First-principles data

Task: estimate the rev-vdW-DF2 result for Ru(dmbd)(CO)3 adsorbed on Ru(0001) precovered with 1.3 dmbd per nm² (1.59 nm² cell, dmbd: 2,3-dimethylbutadiene) (remark: a ligand is bound by another atom than usual).
Answer: net Bader charge of the adsorbate -1.34 e, work function shift upon adsorption 0.06 eV and highest harmonic vibrational frequency of the adsorbate 3125 cm^-1